We ran PBEsol on trigonal Pb3CaBa2O9 (P-3m1) and found that its E_f is -1.67 eV/atom.